Calculated properties

| Formula | Case | Method | Remark | 0 K dissociation energy [eV] |
|---|---|---|---|---|
| gas-phase dissociation SiCl(OMe)⁺ → SiCl + OCH3⁺ (rearranged) | - | ωB97M-V//ωB97X-D3(BJ) | not checked against measurements | 2.84 |
| SiF2⁺ formation from gaseous SiF2Cl⁺ by neutral loss of Cl | - | ωB97M-V//ωB97X-D3(BJ) | not checked against measurements | 4.81 |
| the gas-phase dissociation WF5Cl⁺ → WF5⁺ + Cl | - | ωB97M-V//ωB97X-D3(BJ) | not checked against measurements | 0.68 |
| gas-phase dissociation Ta(NtBu)H3⁺ (rearranged) → TaH3⁺ + NtBu | - | ωB97M-V//ωB97X-D3(BJ) | not checked against measurements | 6.23 |
| loss of NO⁺ from gaseous Co(CO)2(NO)(NH3)⁺ to leave neutral Co(CO)2(NH3) | - | ωB97M-V//ωB97X-D3(BJ) | not checked against measurements; far from the other functionals; spin-contaminated | 4.51 |
| gas-phase dissociation VCl3(SMe)⁺ → VCl3 + SMe⁺ | - | ωB97M-V//ωB97X-D3(BJ) | not checked against measurements | 2.26 |
| gas-phase dissociation SeH(NHMe)⁺ → Se(NHMe) + H⁺ | - | ωB97M-V//ωB97X-D3(BJ) | not checked against measurements | 8.18 |
| gas-phase dissociation SiF2(OMe)⁻ → SiF(OMe) + F⁻ | - | ωB97M-V//ωB97X-D3(BJ) | not checked against measurements | 3.13 |
| gas-phase dissociation Ge(OAc)2⁺ → Ge(OAc) + OAc⁺ (rearranged) | - | ωB97M-V//ωB97X-D3(BJ) | not checked against measurements | 3.17 |
| breakup of the free PH(OH)⁻ ion into separated PH and OH⁻ fragments | - | ωB97M-V//ωB97X-D3(BJ) | not checked against measurements | 2.89 |
| TeOF2⁺ formation from gaseous TeOF3⁺ by neutral loss of F | - | ωB97M-V//ωB97X-D3(BJ) | not checked against measurements; a ground state's spin is unsure | 1.95 |
| gas-phase dissociation SeH(NEtMe)⁺ → SeH + NEtMe⁺ (rearranged) | - | ωB97M-V//ωB97X-D3(BJ) | not checked against measurements; the ion is at best metastable | -0.45 |
| gas-phase dissociation IrCp(C2H4)⁺ → Ir(C2H4) + Cp⁺ | - | ωB97M-V//ωB97X-D3(BJ) | not checked against measurements | 5.36 |
| breakup of the free Te(NH2)2⁻ ion into separated Te(NH2) and NH2⁻ fragments | - | ωB97M-V//ωB97X-D3(BJ) | not checked against measurements | 1.78 |
| gas-phase dissociation TaF5(thf)⁺ (in loosely held pieces) → TaF4(thf)⁺ + F | thf: tetrahydrofuran | ωB97M-V//ωB97X-D3(BJ) | not checked against measurements | 2.13 |
| unimolecular decomposition ZnH(CF3)⁻ → CF3 + ZnH⁻ in vacuum | - | ωB97M-V//ωB97X-D3(BJ) | not checked against measurements | 2.69 |